Simulation summary

When TaNi2Ga on α-Ga2O3(0001) is calculated with r2SCAN with HSE06 band edges (remark: this method failed its lab check), the electron injection barrier is 1.02 eV and the hole injection barrier is 3.60 eV.
When a PtAl (100) contact on CaO (100) is calculated with r2SCAN+rVV10 with HSE06 band edges (remark: this method failed a lab check: a barrier's change between two metals on one substrate), the electron injection barrier is 1.66 eV and the hole injection barrier is 3.65 eV.
When the AlN (0001)/LaTe interface is calculated with r2SCAN with HSE06 band edges (remark: this method failed its lab check), the electron injection barrier is 0.77 eV and the hole injection barrier is 4.84 eV.
When the InAlAs2 (110)/TaC interface is calculated with r2SCAN with HSE06 band edges (remark: this method failed a lab check: a barrier's change between two contacts on one III–V crystal; this method failed a lab check: a barrier's change between two nitrides or other such compounds on Si or Ge), the electron injection barrier is 0.28 eV and the hole injection barrier is 1.08 eV.
We ran r2SCAN with HSE06 band edges on the Si (111)/RuB2 interface (remark: this method failed its lab check) and found that its electron injection barrier is 0.56 eV and its hole injection barrier is 0.56 eV.
When a ZrSiS (001) contact on tetragonal GeO2 (100) is calculated with r2SCAN+rVV10 with HSE06 band edges (remark: this method failed a lab check: a barrier's change between two metals on one substrate), the electron injection barrier is -0.02 eV and the hole injection barrier is 3.77 eV.
We ran r2SCAN with HSE06 band edges on the c-BN (001)/WRh3 interface (remark: this method failed its lab check) and found that its electron injection barrier is 3.28 eV and its hole injection barrier is 2.50 eV.
When RhSi on O-terminated diamond(001) is calculated with r2SCAN with HSE06 band edges (remark: this method failed its lab check), the electron injection barrier is 2.38 eV and the hole injection barrier is 2.92 eV.
We ran r2SCAN with HSE06 band edges on the GaP (100)/Er3Si5 interface (remark: this method failed a lab check: a barrier's change between two contacts on one III–V crystal; this method failed a lab check: a barrier's change between two nitrides or other such compounds on Si or Ge; 4f levels left out) and found that its electron injection barrier is 0.70 eV and its hole injection barrier is 1.53 eV.
We ran r2SCAN with HSE06 band edges on the Si (110)/CoSi interface, with interfacial Li (remark: this method failed its lab check) and found that its electron injection barrier is 0.39 eV and its hole injection barrier is 0.73 eV.
When YIn3 on BAs(001) is calculated with r2SCAN with HSE06 band edges (remark: this method failed its lab check), the electron injection barrier is 0.95 eV and the hole injection barrier is 0.81 eV.
When the amorphous BaSrO (70% Ba)/4H-SiC interface is calculated with r2SCAN with hybrid band edges (remark: a learned potential made the glass; this method failed a lab check: barrier for electrons), the ΔE_c (Ba0.7Sr0.3O1 relative to 4H-SiC) is -0.406 eV.